C₄H₆O₂Te₂ [No. 2]; rVV10; m_h* (harmonic average over directions) 1.360 m0; modulus of rigidity (Hill average) 6.08 GPa; modulus of elasticity (Hill average) 15.59 GPa; ν_H 0.283
YLuCl₂Br₄ [No. 5]; HSE06+D3; lattice constant a 7.097 Å; unit-cell parameter b 11.96 Å; c 6.972 Å; crystallographic density D_x 3.886 g/cm^3; average nearest-neighbor distance 2.685 Å; lattice angle β of the conventional cell 109.0 degrees
Mo₂CrMn [No. 225]; r²SCAN; bulk modulus 276 GPa
CdZnS₂ [No. 33]; PET-MAD-S 1.6 (machine-learned potential); ΔH_f -0.9 eV atom⁻¹
Al₄SbAs₃ [No. 38]; MACE-MPA-0 (machine-learned potential); bulk modulus 71 GPa
Ba₂NiAg₃Si₂ [No. 156], pressurized to 4 GPa; r²SCAN; cell volume per atom 22 Å³/atom
NaOsOBr₄ [No. 12]; DFT-LDA (remark: doubtful: the average over energy may be far from the value at the Fermi level itself, and can even change the other way); density of states within about 0.2 eV of the Fermi energy 0.856 states/eV per atom
Ni₂CrSe₄ [No. 111]; SG4; density of states within about 0.2 eV of the Fermi energy 1.083 states/eV per atom
Pb₂O₃ [No. 14]; GGA-PBEsol; ΔH_f -1.0 eV atom⁻¹ [experimental value: formation enthalpy -491.7 kJ/mol, or -1.019 eV/atom (298 K)]
Co₄RhNi [No. 187]; DFT-LDA; ΔH_f 0.1 eV atom⁻¹
Fe₂Mn [No. 164]; DFT-LDA; lowest zone-center optical phonon frequency (negative if imaginary) 161.0 cm-1
indium beta-alumina (InAl₁₁O₁₇); r²SCAN+rVV10; computed direct band gap 4.009 eV
epsilon-Cu₃Sn [No. 59], +1.5% shear deformation between [010] and [100]; DFT-LDA; density of states within about 0.2 eV of the Fermi energy 0.264 states/eV per atom
rock-salt LaN [No. 225]; revPBE0; computed direct band gap 1.543 eV
Sc₅HfCu₄ [No. 123]; r²SCAN+rVV10; density of states within about 0.2 eV of the Fermi energy 0.749 states/eV per atom
Ba₄N₂BrI [No. 166]; MACE-MPA-0 (machine-learned potential) (remark: without LO-TO splitting); maximum zone-center phonon frequency (no LO-TO splitting) 285 cm-1